Simulation summary

cubic Laves phase TiCr2 by DFT-PBEsol -> near-Fermi-level density of states (DOS, window half-width ≈ 0.4 eV) 0.655 states/eV per atom
WMoGeSi3 in No. 123, neutral germanium on the molybdenum site, 48-atom cell by DFT (r2SCAN) -> average outward relaxation of the first-neighbor shell around the defect 0.075 angstrom, largest displacement of a host atom 0.123 angstrom
WC-type ZrSe in P-6m2, neutral Se-on-Zr antisite, 54-atom cell by HSE12s -> near-Fermi-level density of states (DOS, window half-width ≈ 0.4 eV) 0.200 states/eV per atom
AgBSe2, (110) film, about 8 Å thick (on the ordered crystal's own axes) by DFT (LDA) -> electron affinity 3.95 eV
Zr3Pd5 in No. 123, gold replacing palladium (site 2 of 3), 1 in 20 by HISS -> near-Fermi-level density of states (DOS, window half-width ≈ 0.4 eV) 0.393 states/eV per atom
MnFe2Co3Ni4 in No. 25 by MEAM (force field) -> B_0 189 GPa
ordered Zr0.2Ti0.8 in No. 87 by DFT-PBEsol -> calculated band gap 0.00 eV
UB2O6, sheet by DFT-PBEsol -> calculated widest band gap in the vicinity of the Fermi level 2.483 eV, calculated energy gap between occupied and unoccupied states 2.483 eV
W2B in No. 140, aluminum replacing boron, 1 in 8 by PET-OMAD-S (machine-learned potential) -> substitutional energy 1.97 eV
Pd5AuAl6 in No. 10, (0 0 1) surface plane, 19.5 Å film by hybrid DFT (HSE06) -> near-Fermi-level density of states (DOS, window half-width ≈ 0.2 eV) 0.263 states/eV per atom
Y3Pd2 in P4/mbm, (100) surface, 15.4 Å film by hybrid DFT (HSE06) -> work function Φ 3.26 eV
Mo2CoNi2Si4 in P-3m1 by SevenNet-l3i5 (machine-learned potential) -> enthalpy of formation -0.32 eV atom⁻¹